First-principles data

[hybrid DFT (HSE06)] monoclinic hafnium(IV) oxide, Al_{Hf}-V_{O} complex, charge 0, spin 1/2, on the O site with 3 Hf at a mean 2.08 Å, about C1 symmetry, nucleus: O with 1 Al at 1.91 Å and 2 Hf at 2.03 to 2.05 Å, 3.69 Å from the atom with the most spin: smallest-magnitude principal value of the ¹⁷O hyperfine tensor = -12.6 MHz, ¹⁷O A-tensor eigenvalue of intermediate magnitude = -12.7 MHz, largest-magnitude principal value of the ¹⁷O hyperfine tensor = -20.6 MHz, core contribution to the ¹⁷O Fermi contact term = 1.80 MHz
[hybrid DFT (HSE06)] alpha-quartz silicon(IV) oxide, Ge_{Si}-Ge_{Si} complex, charge -1, spin 1/2, about C1 symmetry, nucleus: O with 2 Ge at 1.72 to 1.92 Å, 1.92 Å from the atom with the most spin (remark: this charge is never the stable one): smallest-magnitude principal value of the ¹⁷O hyperfine tensor = -90.0 MHz, ¹⁷O A-tensor eigenvalue of intermediate magnitude = -90.9 MHz, largest-magnitude principal value of the ¹⁷O hyperfine tensor = -219 MHz, core contribution to the ¹⁷O Fermi contact term = 34.9 MHz
[hybrid DFT (HSE06)] α-aluminum(III) oxide, Mg_{Al}, charge +1, spin 1, about C1 symmetry, nucleus: O with 3 Al at 1.86 to 2.04 Å, 6.18 Å from the atom with the most spin: smallest-magnitude principal value of the ¹⁷O hyperfine tensor = 29.6 MHz, ¹⁷O A-tensor eigenvalue of intermediate magnitude = 29.9 MHz, largest-magnitude principal value of the ¹⁷O hyperfine tensor = -127 MHz, core contribution to the ¹⁷O Fermi contact term = 44.1 MHz